DFT results

crystal & symmetry & system & method & remark & result \\
\hline
CuSb & P63/mmc & - & r2SCAN, Reuss's bound at 300 K & - & Reuss bulk modulus at 300 K by r2SCAN 86.3 GPa \\
tetragonal IrNa4O5 & I4, no. 79 & - & r²SCAN & - & largest atomic moment 1.03 μB; magnetisation 0.00 T; lead of parallel spins over the best other order -25 meV per magnetic atom \\
1T-TiSe2 & P-3m1 & - & r2SCAN+rVV10 & - & bulk modulus 36 GPa \\
rhombohedral NbNi2Sn2Y & R3m, no. 160 & (10-14) facet, non-spin-polarized & r²SCAN & may be polar & surface energy 1.7 J/m² \\